BeP2 (001) [P2_1/c, monoclinic], 3.4 Å thick film / PBEsol+D3(BJ) / ionization potential 5.49 eV
MnCsTe2 [P-1, triclinic], neutral vacant Te site (3-fold site), 32-atom supercell, referenced to the pure elements / r2SCAN / defect formation energy 0.99 eV
Hf2Pt2Se3Te5 [P1], V substituting for Pt (site 2 of 2), 1 in 4 / r2SCAN / electronic DOS in a window of about ±0.4 eV centered on the Fermi energy 0.257 states/eV per atom / spin polarisation in the vicinity of the Fermi level 33.29 % / cell spin magnetic moment 1.269 μB / maximum local spin moment 1.671 μB
In2Y3Sr (110) [Pmc2_1, orthorhombic], 9.3 Å thick film / r2SCAN / work function φ 3.38 eV
Co3Ru3Ge2Si4 [Amm2, orthorhombic], neutral vacant Co site (site 2 of 3), cell size N_atoms = 36 / PBEsol / electronic DOS in a window of about ±0.4 eV centered on the Fermi energy 0.513 states/eV per atom / spin polarisation in the vicinity of the Fermi level 1.84 % / cell spin magnetic moment 2.997 μB / maximum local spin moment 0.646 μB
InLi2RbCl6 (11-20) [R-3, rhombohedral], 9.6 Å thick film / vdW-DF-C09 / electron affinity (EA) 3.96 eV
ordered Sc0.5In0.5N [Pmmm, orthorhombic], neutral vacant N site (next to 6 In), cell size N_atoms = 24 / HSE06 / computed largest E_g near the Fermi energy 0.733 eV / computed highest occupied to lowest unoccupied eigenvalue gap 0.000 eV
Hf4TiN4 [I4/m], (001) surface, 9.0 Å film / WC / electronic DOS in a window of about ±0.2 eV centered on the Fermi energy 0.406 states/eV per atom
CaSr5O6 (010) [C2/m, monoclinic], 16.1 Å thick film / PBEsol / surface energy γ 1.20 J/m²
RhLiRb2Br6 [P-3m1, trigonal] / HSE12s+SOC / computed band gap 3.20 eV
Mg3Au2Zn2 [Cmmm], (110) surface, 11.9 Å film / LDA / electronic DOS in a window of about ±0.2 eV centered on the Fermi energy 0.370 states/eV per atom
Co8Zr3Sc [R3m, rhombohedral], Ti substituting for Sc, 1 out of 4 / r2SCAN / energy of substitution 0.15 eV
AgF (10-10) [P6_3/mmc, hexagonal], 13.2 Å thick film / LDA / work function φ 5.66 eV
Mg2Ga9Al [P4/mmm] / SCAN+rVV10 / electronic DOS in a window of about ±0.4 eV centered on the Fermi energy 0.354 states/eV per atom
RuMoGe4 (010) [P2_1/m, monoclinic], 5.2 Å thick film / r2SCAN / average nearest-neighbour interatomic distance 2.526 Å / distance between the top and bottom atomic planes of the slab 3.830 Å / shortest interatomic contact 2.454 Å
Zr3NO [R-3, rhombohedral] / MACE-MPA-0 (machine-learned potential) / stiffness matrix element C44 84.93 GPa / Poisson's ratio (Voigt–Reuss–Hill average) 0.304 / longitudinal wave speed c_L in a polycrystal 6.639 km s⁻¹ / v_t (polycrystal) 3.522 km s⁻¹ / Debye characteristic temperature from elastic data 477.8 K